Calculated properties

[r2SCAN-D4//ωB97X-D3(BJ)] gas-phase protolysis Ru(Me-amd)2(CO)2 + CH3CH(CH3)OH → Ru(CH3CH(CH3)O)(Me-amd)(CO)2 + HMe-amd, HMe-amd: N,N'-dimethylacetamidine, Me-amd: N,N'-dimethylacetamidinate (remark: the same calculation in ωB97M-V missed its lab check on activation energies; the saddle lies below the separated products): enthalpy of activation at 298 K (singlet pathway, from separated reactants) = 14.9 kJ/mol
[PW6B95-D3(BJ)//ωB97X-D3(BJ)] gas-phase ligand exchange Rh(Me-amd)(CO)2 + Si2H6 → RhH(CO)2 + CH3NC(CH3)N(CH3)SiH2SiH3, Me-amd: N,N'-dimethylacetamidinate (remark: not checked against measurements; the saddle lies below the separated products): enthalpy of activation at 298 K (singlet pathway, from separated reactants) = 36.2 kJ/mol